Zr-Pd-Hg compound ZrPdHg₂ (space group P4/mmm) by PBEsol (remark: doubtful: two programs disagree under PBEsol) -> alloy formation enthalpy from the P4/mmm parent compounds ZrHg and PdHg 43.90 meV atom⁻¹
ZrPd3Hg4 (space group I4/mmm) by PBEsol (remark: doubtful: the cell and its end members may not have kept one structure) -> alloy formation enthalpy from the P4/mmm parent compounds ZrHg and PdHg 124.7 meV atom⁻¹